First-principles data

crystal & case & method & remark & ΔE‡ relative to the separated reactants [eV] & E$_{a}$ from the adsorbed state [eV] & transition-state destabilization by the inhibitor (positive if raised), inhibited minus uninhibited surface at their respective best sites [eV] & reaction energy to the adsorbed products, relative to the separated reactants [eV] & ΔE$_{rxn}$ (separated reactants → separated products) [eV] \\
\hline
a-SiO$_{2}$ with an OH site density of 4.1 sites/nm² & reaction O-H* + CoCp2 → O-Co(C5H5)* + CpH (CoCp2 = bis(cyclopentadienyl)cobalt) at a full inhibitor layer of bis(dimethylamino)dimethylsilane (bound by SiMe2(NMe2)2 + H* → SiC4H12N* + C2H7N; 2.1 per nm²), cell footprint 1.45 nm² & r²SCAN+rVV10 & not checked against measurements; one patch of a glass that a learned potential made; the slab has a lower form & 1.86 & 2.58 & 1.84 & 0.40 & 1.15 \\